- NaLi2Bi3S6 (C2/m): PBE (remark: doubtful: the cell and its end members may not have kept one structure) NaBiS2–LiBiS2 mixing energy (R-3m endmembers as reference) 6.942 meV/atom